First-principles data

crystal  case  theory  remark  median energy of its other sites above the most stable [eV]
added carbon atom in amorphous Ta₄N₅  mean of the per-cell values  r2SCAN on a learned potential's geometries  a learned potential made the glass; too high, as those sites weren't relaxed in DFT  3.21
added oxygen atom in amorphous Ru₃₇Ta₃₇N₂₆  mean of the per-cell values  r2SCAN on a learned potential's geometries  a learned potential made the glass; too high, as those sites weren't relaxed in DFT  2.12
added fluorine atom in amorphous Ti₃₅Si₂₂N₄₃  mean of the per-cell values  r2SCAN on a learned potential's geometries  a learned potential made the glass; too high, as those sites weren't relaxed in DFT  2.16
added nitrogen atom in amorphous Ta₂N  mean of the per-cell values  r2SCAN on a learned potential's geometries  a learned potential made the glass; too high, as those sites weren't relaxed in DFT  2.08
an extra B atom in amorphous MoN  mean over cells  r2SCAN on a learned potential's geometries  a learned potential made the glass; too high, as those sites weren't relaxed in DFT  2.85
added oxygen atom in amorphous Ru₅₀Ta₅₀  mean of the per-cell values  r2SCAN on a learned potential's geometries  a learned potential made the glass; too high, as those sites weren't relaxed in DFT  1.72
added hydrogen atom in amorphous Ti₆₀Ni₄₀  mean of the per-cell values  r2SCAN on a learned potential's geometries  a learned potential made the glass; too high, as those sites weren't relaxed in DFT  0.54
added oxygen atom in amorphous Ti₃₅Al₁₅N₅₀  mean of the per-cell values  r2SCAN on a learned potential's geometries  a learned potential made the glass; too high, as those sites weren't relaxed in DFT  3.28